| Crystal | Symmetry | Case | Functional | Result |
|---|---|---|---|---|
| monoclinic Mg2Cd4TeSSe4 | No. 12 | biaxially strained by -2.25% in the (001) plane, cell otherwise fixed | SevenNet-l3i5 (machine-learned potential) | min. optical phonon freq. at Γ (imag. as negative) 43.87 cm^-1 |
| monoclinic InGaY4P6 | No. 8 | - | MACE-MPA-0 (machine-learned potential) | min. optical phonon freq. at Γ (imag. as negative) 48.34 cm^-1 |
| AuSnAs | R3m | - | PBEsol | min. optical phonon freq. at Γ (imag. as negative) 52.85 cm^-1 |
| hexagonal NbSe2 | No. 194 | - | HSE06+D3(BJ) | min. optical phonon freq. at Γ (imag. as negative) 28.30 cm^-1 |
| cubic FeNbF6 | No. 225 | ε_biax = +1% in the (001) plane | PET-OMat-S (machine-learned potential) | min. optical phonon freq. at Γ (imag. as negative) 18.78 cm^-1 |
| monoclinic Sn2Y2Cu2As3P | No. 8 | - | PET-MAD-S 1.6 (machine-learned potential) | min. optical phonon freq. at Γ (imag. as negative) 62.26 cm^-1 |
| L10 CoPt | P4/mmm | -2% uniaxial strain along [001] | PBEsol | min. optical phonon freq. at Γ (imag. as negative) 170.3 cm^-1 |
| P2OS2 | Cmc21 | on the lattice of As2OS2 | MACE-MPA-0+D3(BJ) (machine-learned potential) | min. optical phonon freq. at Γ (imag. as negative) -29.35 cm^-1 |
| TiRh4Pt | F-43m | - | SevenNet-l3i5 (machine-learned potential) | min. optical phonon freq. at Γ (imag. as negative) -112.8 cm^-1 |
| tetragonal La2PtZnN | No. 123 | - | PBEsol | min. optical phonon freq. at Γ (imag. as negative) 23.06 cm^-1 |
| cubic MgZrIrTl | No. 216 | - | r2SCAN | min. optical phonon freq. at Γ (imag. as negative) 116.0 cm^-1; average κ_L at 300 K 3.283 W m-1 K-1; average κ_L at 300 K (isotopically pure) 3.297 W m-1 K-1 |
| tetragonal AuPd2Zn | No. 139 | - | PBEsol | min. optical phonon freq. at Γ (imag. as negative) 134.6 cm^-1 |